Q: What does LAK ΔSCF on r2SCAN geometries give for a Ga atom (with a share of the trapped electrons; neighbours O at 1.87, 1.88 and 1.98 Å; nearest metal Ga at 2.53 Å; 1.46 Å from the defect) at an O vacancy (charge 0; the missing O was bonded to 2 Ga and 1 Zn; nearest metals Ga at 1.4 Å, Ga at 1.5 Å, Zn at 2.8 Å, In at 2.9 Å and In at 3.4 Å) in amorphous InGaZnO₄ (remark: not checked against measurements; a learned potential made the glass; includes a lasting rearrangement of the glass)?
A: The Ga 2p binding energy relative to the average for gallium in the defect-free film is -0.49 eV.